Computed values

When a metal-ferroelectric-metal stack of (111)-oriented Pca2_1 Hf0.5Zr0.5O2 and Rh(111) electrodes at zero bias (6 cation planes thick, ordered alloy, fcc Rh strained to fit the film, abrupt single-domain model, polarization counted from cubic fluorite, with 1 O removed for each outermost cation at its top interface, polarized toward the top interface) is calculated with r²SCAN+rVV10 (remark: not checked against measurements), the out-of-plane polarization at the film center normalized to the bulk value is 78 %.